Calculated properties

formula	space group	system	theory	unrelaxed formation energy [eV]	change of net moment [μB]
vulcanite copper(II) telluride	Pmmn, no. 59	neutral Cu vacancy (V$_\text{Cu}$), under copper-rich conditions	r2SCAN+rVV10	0.54	0.0
Ce$_3$Ru$_4$Al$_{12}$	P6$_3$/mmc, no. 194	neutral Al vacancy (V$_\text{Al}$), Wyck. 2b, frac. coords. 0 0 0.25, Al-rich environment	DFT-r2SCAN	2.41	0.2